| compound | case | functional | ionization potential (IP) [eV] |
|---|---|---|---|
| MoW2S6 | 2D sheet | HSE06 hybrid DFT | 6.17 |